Within r²SCAN+rVV10, tetragonal RaMnBi2 (I4/mmm, no. 139) is found to have a ⟨V_Bader⟩(Ra) of 33.6 Å³, a ⟨V_Bader⟩(Mn) of 17.8 Å³ and a ⟨V_Bader⟩(Bi) of 42.5 Å³.